amorphous SiO2 with 4.1×10¹⁴ OH/cm², reaction [C4H12NSi]* + Ru(PhEt)(Et-chd) → [C4H12NSi]Ru(PhEt)* + Et-chd (Ru(PhEt)(Et-chd) = (1-ethyl-1,4-cyclohexadiene)(ethylbenzene)ruthenium) at a full inhibitor layer of bis(dimethylamino)dimethylsilane (bound by SiMe2(NMe2)2 + H* → SiC4H12N* + C2H7N; 2.1 per nm²), less one molecule per cell,, in-plane cell area 1.45 nm², pressure of the gas 10 Pa by transition-state theory on HSE06-D3(BJ)//r2SCAN+rVV10 (remark: not checked against measurements; a spectator ligand has slipped on or left its metal; from a constrained structure, not a true saddle; one patch of a glass that a learned potential made; the reference layer relaxed to a lower form; the slab has a lower form; the true top may be higher; with estimated vibrations) → log k (base 10, k in s⁻¹) for the surface reaction from the adsorbed state at 250 °C -23.1
tantalum(V) nitride (Ta3N5) (space group Cmcm, orthorhombic), zinc substitutional on tantalum, 8f Wyckoff site, 6 N neighbours, mean distance 2.09 Å by r2SCAN with HSE06 band edges → (+/0) CTL above the VBM 0.97 eV, (+/0) CTL below the CBM 1.30 eV
zinc-blende SiGe, manganese interstitial, ordered compound, not a random alloy, M_tot(q = +1) = 4 μB, M_tot(q = 0) = 3 μB by r2SCAN + one-dimensional multiphonon theory with HSE06 coupling (remark: the spin is unsure; the carrier changes its orbital on the way; from an extrapolated curve; other routes probably dominate; such values missed their lab check badly, and real capture can be far faster) → hole-capture cross section of the 0 charge state at 300 K, direct multiphonon process 8.5e-23 cm²
hydroxylated wurtzite ZnO(0001) slab carrying 5.6 bridging OH groups per square nanometer, band of the Si-O stretch of O bonded to Si and two Zn (one mode per cell) at the reacting site after the step O-H* + SiMe3(NMe2) → O-SiMe3* + HNMe2, 1.1 nm² per periodic cell by GGA-PBEsol (remark: not checked against measurements; the slab has an unscreened polarization field; the product may have lower forms) → infrared band strength per cell for out-of-plane polarisation 160 km/mol
argutite (germania), titanium substitutional on germanium, N↑ − N↓ equivalent to 0 μB at q = 0 and 1 μB at q = -1 by HSE (remark: such energies were too low in their lab check) → E_abs for electron photoemission to the conduction band from q = -1 (vertical) 1.07 eV, vertical optical emission energy, defect to valence band, charge -1 before capture 2.71 eV
amorphous Al2O3 with 7.2×10¹⁴ OH/cm², reaction O-H* + SiH3Cl → O-SiH2Cl* + H2, in-plane cell area 1.11 nm² by rev-vdW-DF2//r2SCAN+rVV10 (remark: r2SCAN+rVV10 missed its lab check on barriers; a higher saddle may lie on the way; one patch of a glass that a learned potential made; other bonds change too; the slab has a lower form) → transition-state energy referenced to the reactants at infinite separation 0.11 eV
(Gd, Nb) co-doped monoclinic ZrO2 (P21/c) with 6.25% Gd and 6.25% Nb on the cation sites, cell and ions relaxed to zero stress, single Zr28Gd2Nb2O64 SQS cell by r2SCAN+rVV10 → β 99.0 degrees, volume per cation 35.21 Å^3
gaseous Zr(vinyl)4, name: tetravinylzirconium by binary-encounter-Bethe (BEB) theory on Hartree-Fock orbitals with an ωB97M-V threshold (remark: not checked against measurements; Hartree-Fock's electronic state may differ from DFT's) → maximum total EI cross section 24.5 Å², electron energy at the ionization cross section maximum 70 eV